First-principles data

compound  system  theory  remark  relative phase energy E − E(rutile) [meV per formula unit]
TiO2 in the brookite structure with substitution of 2 Ce for Ti per 8 f.u.  a single unstressed quasi-random cell  r2SCAN+rVV10  this method missed its lab check; the rutile cell is partly reconstructed; these methods wrongly put other TiO2 phases below rutile; the brookite cell's phonons weren't tested  -27.4
boron-doped TiO2 anatase with interstitial hydrogen (1 B in place of Ti and 1 H_int in 8 formula units)  lowest-energy config. found, stress σ = 0  DFT-PBEsol  the same calculation in r2SCAN+rVV10 missed its lab check; these methods wrongly put other TiO2 phases below rutile  -13.5